Computed values

When one Ar atom captured by the Al monovacancy in scandium trialuminide [Pm3̄m] is calculated with RPBE on rescaled r2SCAN geometries (remark: not checked against measurements; the small cell strains the interstitial, raising its energy), the log10 of the vacancies per host atom needed to trap half of the Ar (100 °C) is -45.9, the log10 of the vacancies per host atom needed to trap half of the Ar (400 °C) is -25.4 and the log10 of the vacancies per host atom needed to trap half of the Ar (800 °C) is -15.8. We ran DFT-r2SCAN on Ar trapped at a vacancy of Ru in RuAl [Pm-3m] (remark: not checked against measurements; the small cell strains the interstitial, raising its energy) and found that its log10 of the vacancies per host atom needed to trap half of the Ar (100 °C) is -80.5, its log10 of the vacancies per host atom needed to trap half of the Ar (400 °C) is -44.6 and its log10 of the vacancies per host atom needed to trap half of the Ar (800 °C) is -27.9. We ran DFT-r2SCAN on one Ar atom captured by the Al monovacancy in copper dialuminide [I4/mcm] (remark: not checked against measurements; the small cell strains the interstitial, raising its energy) and found that its log10 of the vacancies per host atom needed to trap half of the Ar (100 °C) is -34.7, its log10 of the vacancies per host atom needed to trap half of the Ar (400 °C) is -19.4 and its log10 of the vacancies per host atom needed to trap half of the Ar (800 °C) is -12.3. We ran r2SCAN+rVV10 on rescaled r2SCAN geometries on vacancy-trapped argon in molybdenum [Im3̄m] (remark: not checked against measurements) and found that its log10 of the vacancies per host atom needed to trap half of the Ar (100 °C) is -104.2, its log10 of the vacancies per host atom needed to trap half of the Ar (400 °C) is -57.9 and its log10 of the vacancies per host atom needed to trap half of the Ar (800 °C) is -36.5.